GGA-PBEsol predicts that Ag2CuSn [Pmm2] has a lattice constant a of 4.594 Å, a lattice constant b of 5.900 Å, a lattice constant c of 4.964 Å, a density of 9.824 g/cm³ and a mean distance to the nearest neighbour of 2.816 Å. When Rb2TiCl6 (Fm-3m) is measured, the formation enthalpy is -1767 kJ/mol, or -2.035 eV/atom. r²SCAN gives vacancy-ordered double perovskite Rb2TiCl6 [Fm-3m] (remark: doubtful: it includes the strain energy of another functional's geometry) a formation energy of -2.1 eV/atom. PBE0@PBE gives Lu1 O8 Ta2 Y1 [C2] (+3% axial strain along [010] at fixed cross-section) a calculated smallest direct gap of 6.913 eV. GGA-PBEsol gives Fe3 In2 [R-3m] (-0.5% equibiaxial strain in (0001)) a density of states within about 0.2 eV of the Fermi level of 0.863 states/eV per atom, a spin polarisation near the Fermi level of -47.31 %, a largest spin moment on one atom of 2.021 μB, an energy relative to the unstrained cell of 0.706 meV/atom and a mean in-plane stress, positive in tension of -1.399 GPa. As measured, TiO2 (phase not stated) has a band gap of 3.0 eV (298 K). GFN1-xTB (tight binding) gives titania (TiO2) [P6_222] a calculated band gap of 3.1 eV. SevenNet-0 (machine-learned potential) gives InAlAsSb [P3m1] (+1.5% biaxial strain in the (10-10) plane, other dimensions held) (remark: without LO-TO splitting) a highest zone-center phonon of 287 cm-1. HSE06@PBE gives a sheet of TlI (+1% biaxial strain in its plane) a calculated smallest direct gap of 3.388 eV. HSE predicts that ordered SnS1.5Se0.5 [Pm] has a calculated band gap of 1.7 eV.